When Mg2Zr7 in P-31m is calculated with DFT-r2SCAN, the volume is 23.4 Å³ per atom.
We ran r²SCAN+rVV10 on Ag2SbTeSe2 in Cmc21, orthorhombic and found that its volume is 29.8 Å³ per atom.
We ran r²SCAN+U on CoPtO4 (cobalt platinum oxide) in P21/c, monoclinic and found that its volume is 9.8 Å³ per atom.
When the Rh-Ir compound Rh5Ir in P4/mmm, tetragonal is calculated with DFT-r2SCAN, the volume is 13.8 Å³ per atom.